{"compound": "rhombohedral K3MnSc3Te8", "space_group": "R-3m", "method": "r2SCAN+rVV10", "nearest-neighbour Mn–Te distance [Å]": 2.84, "nearest-neighbour Sc–Te distance [Å]": 2.91, "nearest-neighbour K–Te distance [Å]": 3.44}
{"compound": "Y3Sc4Pd4", "space_group": "Immm", "method": "DFT (r2SCAN)", "cell volume per atom [Å³ per atom]": 22.3}
{"compound": "monoclinic GeSeBr", "space_group": "C2/m", "method": "hybrid DFT (HSE06)", "calculated direct gap Eg^dir [eV]": 2.25, "calculated band gap including spin-orbit coupling [eV]": 2.20}
{"compound": "rhombohedral Cs2Mg(SeO3)2", "space_group": "R-3m", "method": "DFT (r2SCAN)", "ΔEf [eV/atom]": -1.68}
{"compound": "hexagonal Ta6MnSn2", "space_group": "P-62m", "method": "DFT (r2SCAN)", "Im ε_inter at ħω = 3 eV": 18, "Im ε_inter at ħω = 5 eV": 13}
{"compound": "YScNiRu", "space_group": "P4mm", "method": "DFT (r2SCAN)", "EFG Vzz (Ni) [×10²¹ V/m²]": -1.49, "(Vxx − Vyy)/Vzz at the Ni site": 0.00, "absolute value of the nuclear quadrupole coupling constant of nickel [MHz]": 5.84, "maximum nickel nuclear quadrupole resonance (NQR) frequency [MHz]": 2.92, "EFG Vzz (Ru) [×10²¹ V/m²]": 2.55, "(Vxx − Vyy)/Vzz at the Ru site": 0.00}
{"compound": "tetragonal MnFe2Co3", "space_group": "P4/mmm", "method": "DFT (r2SCAN)", "Mn 3d orbital occupancy per atom": 5.8, "occupied Mn 3d band centre relative to EF [eV]": -2.00, "Fe 3d orbital occupancy per atom": 6.7, "occupied Fe 3d band centre relative to EF [eV]": -3.07, "Co 3d orbital occupancy per atom": 7.8, "occupied Co 3d band centre relative to EF [eV]": -2.27}
{"compound": "Mg14CoBi", "space_group": "P-6m2", "method": "DFT (r2SCAN)", "bulk modulus K [GPa]": 42}